Calculated properties

orthorhombic Y4Pd3Cu (#25), neutral Cu-on-Y antisite defect (Cu_Y) (next to 2 Cu and 5 Pd), 32-atom supercell / DFT-PBEsol / density of states within about 0.4 eV of the Fermi level 0.683 states/eV per atom
tetragonal WPt6Zn (#123), neutral He interstitial defect (He_i), 32-atom supercell / DFT-PBEsol / density of states within about 0.4 eV of the Fermi level 0.546 states/eV per atom
tetragonal AgCu2SbSe4 (#121), Au on the Ag site (Au_Ag), 1 of 4 replaced / DFT-r2SCAN / density of states within about 0.4 eV of the Fermi level 0.256 states/eV per atom
tetragonal Ti2TaSn (#131), Zr on the Ti site (Zr_Ti), 1 of 16 replaced / DFT-r2SCAN / density of states within about 0.4 eV of the Fermi level 1.310 states/eV per atom
monoclinic Pd2AlS3 (#8) / DFT-r2SCAN / density of states within about 0.4 eV of the Fermi level 0.292 states/eV per atom
tetragonal Ti2VCN2 (#107) / DFT-PBEsol / density of states within about 0.4 eV of the Fermi level 0.465 states/eV per atom
orthorhombic Zr3AuC (#63), neutral Zr vacancy defect (Vac_Zr) (15-fold site), 30-atom supercell / DFT-r2SCAN / density of states within about 0.4 eV of the Fermi level 0.681 states/eV per atom
ZrRh2Cu (Fm-3m), neutral Zr-on-Cu antisite, 32-atom cell / HSE03 / density of states within about 0.4 eV of the Fermi level 0.319 states/eV per atom
trigonal MoMnGaN (#164), neutral Mo-on-Mn antisite defect (Mo_Mn), 32-atom supercell / DFT-PBEsol / density of states within about 0.4 eV of the Fermi level 0.651 states/eV per atom / spin polarisation near the Fermi level -21.69 % / net spin moment of the cell 13.15 μB / largest spin moment on one atom 1.941 μB
trigonal ZrIrAs (#157), neutral As vacancy defect (Vac_As) (next to 6 Ir and 3 Zr), 27-atom supercell / DFT-PBEsol / density of states within about 0.4 eV of the Fermi level 0.499 states/eV per atom
A15 Nb3Sn (#223), Sb on the Sn site (Sb_Sn), 1 of 8 replaced / DFT-PBEsol / density of states within about 0.4 eV of the Fermi level 1.134 states/eV per atom
Y3NbFe8 (Cm) / DFT-r2SCAN / density of states within about 0.4 eV of the Fermi level 0.574 states/eV per atom / spin polarisation near the Fermi level -27.94 % / largest spin moment on one atom 2.563 μB